NpSbSe (P4/nmm) | HISS | largest spin moment on one atom 3.724 μB
Ga8Te3Se5 (Cm) | HSE06+D3 | computed band gap 1.45 eV
GaCu$_4$Ca$_2$Si$_3$ (No. 115), neutral Ca-on-Cu antisite (site 1 of 3), supercell size: 30 atoms, reference: pure elements | mBEEF (remark: doubtful: it includes the strain energy of another functional's geometry) | formation energy 2.29 eV
La4PdZn (P4/mcc), (101) surface, 9.3 Å film | HSE | density of states within about 0.2 eV of the Fermi level 0.908 states/eV per atom
LaMg$_8$, (110) slab, slab thickness ca. 14 Å, Miller indices {100} in the underlying cubic lattice, Cd substitution at the outermost Mg positions | HSE | density of states within about 0.2 eV of the Fermi level 0.435 states/eV per atom
naquite (iron monosilicide), P replacing Si, 1 of 16 replaced | r²SCAN (remark: doubtful: the moment doesn't fit the electron count, so bands are partly filled on this k-mesh) | net spin moment of the cell 15.96 μB | largest spin moment on one atom 1.419 μB
Rh$_3$Y$_7$ (No. 186), neutral O interstitial, Y-rich environment, 40 atoms per supercell | SevenNet-0 (machine-learned potential) | formation energy -4.25 eV
MnCs$_2$Br$_6$ (No. 225) | GGA-PBEsol | computed band gap 0.66 eV